Within DFT-PBE, Ca₂GeIr₂ [Immm] is found to have a density of 8.56 g/cm³, an energy above competing phases of 62 meV/atom, a cohesive energy of 5.01 eV/atom and a states at Fermi level of 0.58 per eV per atom.